formula; symmetry; case; method; result
CdHf2O5; Cmcm; -; DFT (r2SCAN); net moment 0.00 μB/atom
Ca3Zn2S5; Pnma; (110) surface plane; DFT (r2SCAN); surface energy 0.77 J/m2
SrCoO2; Pca21; -; DFT (r2SCAN); "gain of a spin spiral over the lowest collinear order 0.0 meV per magnetic atom; twist of the spin spiral 0 ° per nm; angle from collinear of the spiral's nearest spins that turn 0.00 °"
Mn2GeSe5; P-3; -; r²SCAN+rVV10; volume 22.1 Å³/atom
HgCd2BeTe4; I-42m; compare: mixture; BEEF-vdW against the same mixture relaxed again; energy in BEEF-vdW above the mixture of its competing phases 22 meV per atom
Cs4LiInSn3; Cc; -; DFT (r2SCAN); net moment 0.00 μB/atom
ZrWMoO7; P-1; -; r²SCAN+rVV10; energy of formation -2.68 eV/atom
MgGa2GeN4; R3m; -; DFT (r2SCAN); net moment 0.00 μB/atom
GaNbO3; R-3; -; DFT (r2SCAN); volume 16.6 Å³/atom
SnV3O8; P1; -; r²SCAN+U; volume 10.3 Å³/atom
Ba3LaMo3O12; P-1; (001) surface plane; r²SCAN+U; ionization energy 2.98 eV
BaHgSnTe4; Fdd2; (331) surface plane; r²SCAN+rVV10; surface energy 0.41 J/m2
VCu2Zn; P4/mmm; -; DFT (r2SCAN); "largest atomic moment 1.50 μB; magnetisation 0.00 T; size of the spin polarisation at Fermi level 0.00 %; lead of parallel spins over the best other order -144 meV per magnetic atom"
Co2Ti4N3; P4/mmm; -; PBEsol with the coupling to phonons; Sommerfeld coefficient γ 15.14 mJ/(mol K²)
Mn3Cu4Si; R-3m; -; DFT (r2SCAN); "largest atomic moment 3.58 μB; magnetisation 0.00 T; size of the spin polarisation at Fermi level 0.00 %; lead of parallel spins over the best other order -125 meV per magnetic atom"
PdTiS2; P-1; -; r²SCAN+rVV10; net moment 0.00 μB/atom